DFT results

Within rev-vdW-DF2, Ru(PF3)4 on I-precovered Ru(0001) (2.5 I/nm²) (surface cell area 1.59 nm²) (remark: an adsorbed state may be short-lived; the layer has a lower arrangement that the search missed; the search may have missed a lower arrangement of the layer) is found to have a net charge of the adsorbed species by Bader analysis of -0.71 e, a work-function difference between the surface with and without the adsorbate of 0.45 eV and a highest harmonic vibrational frequency of the adsorbate of 851 cm⁻¹. Within rev-vdW-DF2, CH3C(CH2)CH3 adsorbed on Al-terminated θ-CuAl2(001) precovered with 2.7 (Cp) per nm² (surface cell area 1.83 nm²) is found to have a net charge of the adsorbed species by Bader analysis of -0.01 e, a work-function difference between the surface with and without the adsorbate of -0.05 eV and a highest harmonic vibrational frequency of the adsorbate of 3116 cm⁻¹.